r²SCAN+rVV10 run on Bi3GeS6 (Cmc2_1, no. 36) finished: mean Bader basin volume (Bi) = 23.3 Å³, mean Bader basin volume (Ge) = 14.1 Å³, mean Bader basin volume (S) = 27.7 Å³